Simulation summary

a single Co adatom at a close-packed step of Au(100) was studied in transition-state theory on RPBE with r²SCAN+rVV10's prefactor (remark: the same calculation in r2SCAN+rVV10 missed its lab check on barriers; the prefactor is assumed, and may be tenfold off; only a scale, as the barrier is under 3 kT), where its per-path rate constant for interlayer exchange down the step at 400 °C equals 3.3e+11 s⁻¹.